First-principles data

We ran r2SCAN on Cd on Sc's site in ScAl7N8 (Cm) (an ordered alloy) (remark: this charge state isn't settled) and found that its r_min(Cd–N), charge state q = +1 is 2.08 angstrom and its off-center distance of the Cd dopant, charge state +1 is 0.09 angstrom.
We ran DD-RSH-CAM on a Cd substitutional on C (Cd_C) in orthorhombic silicon carbodiimide nitride (Aea2) and found that its r_min(Cd–N), charge state q = +1 is 2.31 angstrom, its off-center distance of the Cd dopant, charge state +1 is 1.17 angstrom, its r_min(Cd–Si), charge state q = 0 is 2.72 angstrom, its off-center distance of the Cd dopant, charge state 0 is 0.39 angstrom, its r_min(Cd–N), charge state q = -2 is 2.00 angstrom and its off-center distance of the Cd dopant, charge state -2 is 0.89 angstrom.